We ran HSE12s on Ta<sub>3</sub>NbC (C2/m, #12) and found that its density of states within about 0.2 eV of the Fermi energy is 0.558 states/eV per atom.
When the (001) IrNi surface (I4<sub>1</sub>/amd, #141) (film thickness 9.3 Å) is calculated with DFT-PBEsol, the density of states within about 0.2 eV of the Fermi energy is 1.555 states/eV per atom.
When the (100) Nb<sub>4</sub>Pt surface (Fmmm, #69) (film thickness 5.2 Å) is calculated with WC (remark: doubtful), the density of states within about 0.2 eV of the Fermi energy is 0.990 states/eV per atom.
We ran DFT-r2SCAN on a (10-10) thin film of Ti<sub>6</sub>NiAs<sub>2</sub> (thickness t ≈ 12 Å (ordered-cell indices), Zr substitution at the outermost Ti sites) and found that its density of states within about 0.2 eV of the Fermi energy is 0.689 states/eV per atom, its spin polarization near E<sub>F</sub> is 9.44 % and its maximum atom-resolved spin moment is 0.375 μ_B.
When MnPdP (P4/nmm, #129) is calculated with optB88-vdW, the density of states within about 0.2 eV of the Fermi energy is 0.412 states/eV per atom, the spin polarization near E<sub>F</sub> is -49.58 % and the maximum atom-resolved spin moment is 1.928 μ_B.
We ran LDA (VWN) on a sheet of ScCl (R-3m) (2 layers) and found that its density of states within about 0.2 eV of the Fermi energy is 1.831 states/eV per atom.
We ran r²SCAN+SOC on the (100) surface of V5Ga3 (I-4m2) (5.5 Å film) and found that its density of states within about 0.2 eV of the Fermi energy is 1.014 states/eV per atom.
We ran mBEEF on ScMnGe (I4/mmm) and found that its density of states within about 0.2 eV of the Fermi energy is 0.977 states/eV per atom, its spin polarization near E<sub>F</sub> is -28.47 % and its maximum atom-resolved spin moment is 2.546 μ_B.
We ran BEEF-vdW on the (010) La<sub>2</sub>PtSn<sub>2</sub> surface (C2/m, #12) (film thickness 9.3 Å) and found that its density of states within about 0.2 eV of the Fermi energy is 0.960 states/eV per atom.
When the (010) Ba<sub>4</sub>Ag<sub>2</sub>O surface (P2<sub>1</sub>/m, #11) (film thickness 11.7 Å) is calculated with DFT-r2SCAN, the density of states within about 0.2 eV of the Fermi energy is 0.709 states/eV per atom.
We ran DFT-PBEsol on a (110) thin film of Hf<sub>5</sub>In<sub>3</sub> (~11 Å thick ({100} of the parent cubic lattice), outermost In replaced by Ga) and found that its density of states within about 0.2 eV of the Fermi energy is 1.011 states/eV per atom.
We ran DFT-r2SCAN on V5Pt4Ni (P4/mmm) and found that its density of states within about 0.2 eV of the Fermi energy is 0.782 states/eV per atom.
We ran DFT-r2SCAN on the (001) Mg<sub>8</sub>Ga surface (I4/mmm, #139) (film thickness 6.6 Å) and found that its density of states within about 0.2 eV of the Fermi energy is 0.575 states/eV per atom.
We ran r²SCAN+SOC on the (001) La<sub>3</sub>Pt<sub>3</sub>P<sub>2</sub> surface (Cmcm, #63) (film thickness 7.7 Å) and found that its density of states within about 0.2 eV of the Fermi energy is 0.601 states/eV per atom.
We ran vdW-DF-C09 on the (010) MgPd<sub>3</sub>P surface (P2<sub>1</sub>/m, #11) (film thickness 5.9 Å) and found that its density of states within about 0.2 eV of the Fermi energy is 0.429 states/eV per atom.
We ran DFT-HSE06 on the (110) surface of LaScGa2 (Fm-3m) (12.5 Å film) and found that its density of states within about 0.2 eV of the Fermi energy is 0.462 states/eV per atom.
When the (100) MnAg<sub>3</sub>Se<sub>4</sub> surface (I-42m, #121) (film thickness 14.6 Å) is calculated with DFT-r2SCAN, the density of states within about 0.2 eV of the Fermi energy is 0.450 states/eV per atom, the spin polarization near E<sub>F</sub> is 47.27 % and the maximum atom-resolved spin moment is 3.537 μ_B.
We ran DFT (LDA) on the (111) Mg<sub>6</sub>Si<sub>2</sub>N surface (Fm-3m, #225) (film thickness 14.6 Å) and found that its density of states within about 0.2 eV of the Fermi energy is 0.242 states/eV per atom.
When the (010) Fe<sub>3</sub>Al<sub>2</sub> surface (Fdd2, #43) (film thickness 12.3 Å) is calculated with DFT-PBEsol (remark: doubtful: the cells may differ in a second way, such as a distortion that only some of them made, so their differences needn't come from the stated change), the density of states within about 0.2 eV of the Fermi energy is 0.755 states/eV per atom, the spin polarization near E<sub>F</sub> is -23.74 % and the maximum atom-resolved spin moment is 2.284 μ_B.
When the (100) YCu<sub>2</sub>Zn surface (Pnma, #62) (film thickness 6.8 Å) is calculated with r²SCAN+SOC, the density of states within about 0.2 eV of the Fermi energy is 0.501 states/eV per atom.
When the (11-20) surface of Ti2C (P-3m1) (9.1 Å film) is calculated with r²SCAN+rVV10, the density of states within about 0.2 eV of the Fermi energy is 0.848 states/eV per atom.
We ran DFT-HSE06 on the (100) Rh<sub>2</sub>In<sub>5</sub> surface (C2/m, #12) (film thickness 13.2 Å) and found that its density of states within about 0.2 eV of the Fermi energy is 0.363 states/eV per atom.
When the (10-10) Zr<sub>6</sub>CN<sub>2</sub> surface (P-31m, #162) (film thickness 4.9 Å) is calculated with DFT-HSE06, the density of states within about 0.2 eV of the Fermi energy is 0.644 states/eV per atom.
We ran r²SCAN-L on La2Ni2Ga (Cmmm) and found that its density of states within about 0.2 eV of the Fermi energy is 0.705 states/eV per atom.